Calculated properties

Formula & System & Functional & Remark & Initial-state O 1s binding-energy shift (relative to its element's mean in the defect-free film) [eV] & Initial-state O 1s binding-energy shift (relative to the same atom without the defect) [eV] \\
\hline
amorphous InGaZnO4 of low density (4.75 g/cm³) & O atom (of a hydroxyl; neighbours Ga at 1.83 Å (which has 4 O), Zn at 2.01 Å (4 O); H at 0.975 Å; 0.97 Å from the defect) at interstitial H (charge -1; as a hydroxyl; nearest metals Ga at 2.3 Å, Zn at 2.4 Å, In at 2.6 Å, Zn at 2.9 Å and In at 3.0 Å) & r²SCAN & not checked against measurements; a learned potential made the glass; metals trap two of the electrons, and in HSE06 such forms are almost never as stable as charge +1; without the cell's charged background, about 0.2 eV higher per unit of positive charge; with the core hole its sign may differ & 0.60 & 0.70 \\